DFT results

| formula | space group | method | magnetization M [μB per atom] |
|---|---|---|---|
| Y3PdN | Cmcm | r2SCAN | 0.11 |